Calculated properties

Compound; Space group; System; Theory; Result
trigonal In₃Cu₂Co₂Sb₃; P3m1; Ru_Co (next to 1 Cu, 1 In and 6 Sb), 1 of 6 replaced; DFT (r2SCAN); energy of substitution -0.40 eV
trigonal ordered Zr₀.₇₅Ti₀.₂₅As(112̄0) slab; P3m1; 5.6 Å slab; DFT (LDA); work function 4.35 eV